First-principles data

Task: estimate the r2SCAN result for an O atom (bonded to 4 Hf at 2.13 to 2.37 Å; 2.0 Å from the defect's centre; 4.5 Å into the monoclinic HfO2(010) from the electrode's outer plane) at an O vacancy (4.4 Å into the monoclinic HfO2(010) from the electrode's outer plane) in a stack of monoclinic HfO2(010) slab contacted on both sides by TiN(001), with a surplus of 7.5 O atoms nm⁻² (remark: one small model of the interface).
Answer: topological (Bader) charge of O in the ground state -1.42 e and screening charge (electrons gained) on the core-hole atom in bands within roughly 1 eV of EF 0.00

Q: What does rev-vdW-DF2 give for HfCp2Me2 adsorbed on W(110), with half a layer of O in threefold hollows (2×1) (coverage 0.88 per nm², intact) (remark: not checked against measurements; at best metastable, as a reacted form is lower in r2SCAN+rVV10)?
A: The energy of adsorption, negative when adsorption is favorable is -1.12 eV.